Within HSE06, O vacancy with 2 added H atoms near the amorphous SiO2/amorphous InGaZnO4 interface (in the amorphous InGaZnO4, 6.4 Å away from interface 1) (remark: one site in one model; the passivant doesn't stay bonded at the defect) is found to have a net spin polarization N↑ − N↓ in charge state +2 of 0.00 μB.
Within HSE06, O vacancy with 2 added H atoms near the amorphous Al2O3/amorphous InGaZnO4 interface (in the amorphous Al2O3, 1.4 Å away from interface 2) (remark: one site in one model) is found to have a net spin polarization N↑ − N↓ in charge state +2 of 0.00 μB.
Within r2SCAN, an extra Ca atom in amorphous SiOₓ with x = 1.5 (charge +1, mean over cells) (remark: the glass is a bond-switching model) is found to have a total magnetic moment in the initial state of migration of 1 μB, a nearest-neighbor distance of Ca in the initial state of migration of 2.37 Å and a glass strain energy at the initial minimum of the migration path of 1.09 eV.
the Sn_In-H complex near the amorphous Al2O3/bixbyite In2O3(001) interface (depth into In2O3 (bixbyite) from interface 1: 0.9 Å) was studied in HSE06 (remark: one site in one model), where its net spin polarization N↑ − N↓ in charge state 0 equals 0.00 μB.
a single argon atom on an unsupported h-BN monolayer missing one nitrogen atom (the relaxed defect's two sides differ, and one is called the upper, in its physisorption well on the upper side) was studied in rev-vdW-DF2 on r²SCAN+rVV10 geometries, where its net spin magnetisation equals 1 μB.
A Si dangling bond (backed by three Si, a model of the Pb1 centre) near the interface of SiO2 on Si(001) under 1.5% biaxial compression (1.0 Å deep in Si, measured from interface 1) was studied in HSE06 (remark: one site in one model), where its net spin polarization N↑ − N↓ in charge state +1 equals 0.00 μB, its minimum bond length at the Si atom (Si–Si bond), charge state +1 equals 2.254 Å and its intrinsic atomic orbital (IAO) partial charge of Si in charge state +1 equals 0.14 e.
the hydrogen interstitial (H_i) in the vicinity of the monolayer MoS2/a-HfO2 interface (charge-dependent bonding (+1: 1 Hf + 1 O, -1: 2 Hf), 4.3 Å within a-HfO2 from interface 1) was studied in HSE06+D3(BJ) (remark: one site in one model; its depth differs with its charge), where its net spin polarization N↑ − N↓ in charge state -1 equals 0.00 μB, its shortest bond length of the H atom, to Hf, charge state -1 equals 1.888 Å and its intrinsic atomic orbital (IAO) partial charge of H in charge state -1 equals -0.33 e.
an As dangling bond (backed by one Al, one Ga and one In) with added F near the interface of Al2O3 on As-terminated In0.5Ga0.5As(001) (at a depth of 1.1 Å in In0.5Ga0.5As, measured from interface 1 between its upper As-terminated (001) face and Al2O3) was studied in HSE06 (remark: one site in one model; the passivant doesn't stay bonded at the defect; the defect moves or rebonds away from this site), where its net spin polarization N↑ − N↓ in charge state -2 equals 0.00 μB, its shortest bond length of the F atom, to Al, charge state -2 equals 1.697 Å and its intrinsic atomic orbital (IAO) partial charge of F in charge state -2 equals -0.58 e.